Q: What does r2SCAN meta-GGA give for thallium bismuth selenide (TlBiSe2) [R-3m, No. 166]?
A: The mean atomic volume is 30 Å³ per atom.

Q: What does DFT (PBEsol) give for La4Bi2Te [I4/mmm, No. 139]?
A: The mean atomic volume is 33 Å³ per atom.